Calculated properties

Compound	Symmetry	Case	Theory	Remark	Result
monoclinic Ba3Zn2Sn2	#12	substitutional Hg impurity at the Zn site (Hg_Zn), 1 in 8	GGA-PBEsol	-	mean density of states in a window of roughly ±0.4 eV centred on EF 0.661 states/eV per atom
Ti2VCN2	I4/mmm	neutral V vacancy, 30-atom cell	OFR2	-	mean density of states in a window of roughly ±0.4 eV centred on EF 0.296 states/eV per atom
1T-PtSe2	P-3m1	Sn substituting for Se, 1 in 18	rev-vdW-DF2	-	mean density of states in a window of roughly ±0.4 eV centred on EF 0.260 states/eV per atom
Pt3Cu2Al10	I4/mmm	Zn substituting for Cu, 1 in 4	HISS	-	mean density of states in a window of roughly ±0.4 eV centred on EF 0.300 states/eV per atom
tetragonal V2NiAu	#123	-	MVS	-	mean density of states in a window of roughly ±0.4 eV centred on EF 1.019 states/eV per atom
hexagonal Ru3Pt	#194	substitutional Mn impurity at the Ru site (Mn_Ru), 16.7% Mn	HSE	-	mean density of states in a window of roughly ±0.4 eV centred on EF 0.648 states/eV per atom; DOS spin polarization near EF 11.39 %; total magnetization of the cell 1.458 μB; highest spin moment of any atom 3.982 μB
tetragonal RuCoNiAl	#119	neutral Co vacancy (V_Co), 32-atom cell	GGA-PBEsol	-	mean density of states in a window of roughly ±0.4 eV centred on EF 1.150 states/eV per atom; DOS spin polarization near EF -20.61 %; total magnetization of the cell 16.88 μB; highest spin moment of any atom 1.407 μB
NiI3	P321	-	HSE	doubtful	mean density of states in a window of roughly ±0.4 eV centred on EF 0.438 states/eV per atom; DOS spin polarization near EF -38.43 %; highest spin moment of any atom 1.352 μB
SnGe8Si	R3m	In substituting for Ge (site 4 of 8), 1 in 24	GGA-PBEsol	doubtful: it relaxed to a cell whose proportions differ from the given one's by over 8%	mean density of states in a window of roughly ±0.4 eV centred on EF 0.127 states/eV per atom
trigonal Hf3ZrC2Sn2	#156	neutral C vacancy (V_C) (next to 3 Hf and 3 Zr), 32-atom cell	HSE	-	mean density of states in a window of roughly ±0.4 eV centred on EF 0.359 states/eV per atom
tetragonal Y4SiSe3	#139	neutral Si vacancy (V_Si), 32-atom cell	GGA-PBEsol	-	mean density of states in a window of roughly ±0.4 eV centred on EF 0.406 states/eV per atom
tetragonal Cr2B	#140	substitutional S impurity at the B site (S_B), 1 in 8	GGA-PBEsol	-	mean density of states in a window of roughly ±0.4 eV centred on EF 0.850 states/eV per atom
Nb5S4	I4/m	Te substituting for S, 1 in 12	HSE12s	-	mean density of states in a window of roughly ±0.4 eV centred on EF 0.384 states/eV per atom
Ca2LaN2	R-3m	neutral La-on-Ca antisite, 35-atom cell	r²SCAN+D3(BJ)	-	mean density of states in a window of roughly ±0.4 eV centred on EF 0.210 states/eV per atom
trigonal HfTiSe2Te2	#156	substitutional I impurity at the Te site (I_Te) (site 2 of 4), 1 in 12	r²SCAN+D3(BJ)	-	mean density of states in a window of roughly ±0.4 eV centred on EF 0.422 states/eV per atom
orthorhombic Zr2Al3	#43	substitutional Sn impurity at the Al site (Sn_Al) (10-fold site), 1 in 18	HSE	-	mean density of states in a window of roughly ±0.4 eV centred on EF 0.377 states/eV per atom
rhombohedral MgY2Ni9	#160	-	GGA-PBEsol	-	mean density of states in a window of roughly ±0.4 eV centred on EF 1.019 states/eV per atom; DOS spin polarization near EF -15.41 %; G_Hill 66.85 GPa; aggregate Young's modulus Y (VRH) 174.9 GPa; elastic stiffness coefficient c11 243.4 GPa; elastic stiffness coefficient c12 115.1 GPa
EuC2	I4/mmm	-	mBEEF	-	mean density of states in a window of roughly ±0.4 eV centred on EF 1.767 states/eV per atom; DOS spin polarization near EF 94.48 %; highest spin moment of any atom 6.558 μB
rhombohedral VHf2TaC4	#166	substitutional Ti impurity at the Hf site (Ti_Hf), 1 in 8	MS-PBEl	-	mean density of states in a window of roughly ±0.4 eV centred on EF 0.324 states/eV per atom
tetragonal Hf3Ge2	#127	-	HSE03	-	mean density of states in a window of roughly ±0.4 eV centred on EF 0.545 states/eV per atom
tetragonal Zr4PtAg	#123	neutral antisite Ag on the Zr sublattice (Ag_Zr) (14-fold site), 24-atom cell	HSE	-	mean density of states in a window of roughly ±0.4 eV centred on EF 0.584 states/eV per atom
orthorhombic Ba2CuGa7	#35	substitutional Sn impurity at the Ga site (Sn_Ga) (site 1 of 5), 1 in 21	r²SCAN+SOC	doubtful	mean density of states in a window of roughly ±0.4 eV centred on EF 0.322 states/eV per atom
tetragonal Fe2Pt5Ni3	#123	-	LDA	-	mean density of states in a window of roughly ±0.4 eV centred on EF 1.415 states/eV per atom; DOS spin polarization near EF 5.92 %; highest spin moment of any atom 2.544 μB
orthorhombic MgHfSb	#69	-	r²SCAN	-	mean density of states in a window of roughly ±0.4 eV centred on EF 0.421 states/eV per atom; G_Hill 41.76 GPa; aggregate Young's modulus Y (VRH) 105.7 GPa; VRH Poisson's ratio 0.266; isotropic aggregate VP 4.092 km/s; speed of sound (shear waves, polycrystal) 2.311 km/s
Mo3RuC2N2	P-3m1	Mn substituting for Mo (next to 3 C and 3 N), 1 in 12	r²SCAN	-	mean density of states in a window of roughly ±0.4 eV centred on EF 0.533 states/eV per atom
Pt2CuAl	P4/mmm	Ga substituting for Cu, 1 in 8	LDA	-	mean density of states in a window of roughly ±0.4 eV centred on EF 0.218 states/eV per atom
orthorhombic HfNbTi2O8	#21	-	GGA-PBEsol	-	mean density of states in a window of roughly ±0.4 eV centred on EF 0.529 states/eV per atom; DOS spin polarization near EF 23.40 %; highest spin moment of any atom 0.166 μB
V9Mo2	C2/m	-	r²SCAN	-	mean density of states in a window of roughly ±0.4 eV centred on EF 1.293 states/eV per atom
tetragonal YCu2Sb2S2O4	#139	neutral Sb vacancy (V_Sb), 44-atom cell	r²SCAN+D3(BJ)	-	mean density of states in a window of roughly ±0.4 eV centred on EF 0.354 states/eV per atom
tetragonal CrTi2Ge2	#127	substitutional Ta impurity at the Ti site (Ta_Ti), 1 in 12	r²SCAN	-	mean density of states in a window of roughly ±0.4 eV centred on EF 0.520 states/eV per atom
tetragonal ScHf2Al9	#123	substitutional Ga impurity at the Al site (Ga_Al) (site 4 of 4), 1 in 36	r²SCAN+SOC	-	mean density of states in a window of roughly ±0.4 eV centred on EF 0.346 states/eV per atom
orthorhombic Sc4BiTe3	#65	-	GGA-PBEsol	-	mean density of states in a window of roughly ±0.4 eV centred on EF 0.649 states/eV per atom